{"formula": "atomistic model 2 of SiO2 on the (001) surface of silicon", "case": "regular Si-Si bond with added 2 F (charge 0; 1.1 Å into the Si from the interface; nearest its centre are Si at 1.3 Å, O at 1.5 Å and F at 1.5 Å) in a stack", "xc": "PBEsol on HSE06 geometries", "remark": "atoms' shifts narrowly missed their lab check; one small model of the interface", "defect-induced initial-state ΔEB(O 1s) for one atom at a distance of 4.5 Å from the defect center [eV]": -0.07, "defect-induced initial-state ΔEB(O 1s) for one atom at a distance of 4.6 Å from the defect center [eV]": -0.06, "initial-state contribution to the defect-induced Si 2p binding-energy shift ΔEB of an individual atom 5.2 Å from the defect center (algebraically lower of 2 distinct shifts at that distance) [eV]": -0.09, "initial-state ΔBE(Si 2p) due to the defect (single atom, higher ΔBE of 2 site types 5.2 Å from defect center) [eV]": 0.00, "defect-induced initial-state ΔEB(O 1s) for one atom at a distance of 5.4 Å from the defect center [eV]": -0.03, "defect-induced initial-state ΔEB(Si 2p) for one atom at a distance of 5.5 Å from the defect center [eV]": -0.25}
{"formula": "Al2O3/Al0.25Ga0.75N(0001) interface", "case": "N vacancy (charge +3; 1.5 Å into the Al0.25Ga0.75N from the interface at the Ga face (0001) of Al0.25Ga0.75N; nearest its centre are O at 0.1 Å, Ga at 1.9 Å and Al at 2.0 Å) in a stack", "xc": "PBEsol on HSE06 geometries", "remark": "atoms' shifts narrowly missed their lab check; one small model of the interface; the glass has partly ordered; includes a wider rearrangement of the stack; atoms move off their sites", "defect-induced initial-state ΔEB(O 1s) for one atom at a distance of 0.1 Å from the defect center [eV]": 2.50, "defect-induced initial-state ΔEB(Ga 2p) for one atom at a distance of 1.9 Å from the defect center [eV]": 1.93, "defect-induced initial-state ΔEB(Al 2p) for one atom at a distance of 2.0 Å from the defect center [eV]": 1.30, "defect-induced initial-state ΔEB(Ga 2p) for one atom at a distance of 2.0 Å from the defect center [eV]": 1.16, "defect-induced initial-state ΔEB(Ga 2p) for one atom at a distance of 2.2 Å from the defect center [eV]": 1.41, "defect-induced initial-state ΔEB(O 1s) for one atom at a distance of 2.9 Å from the defect center [eV]": 0.94}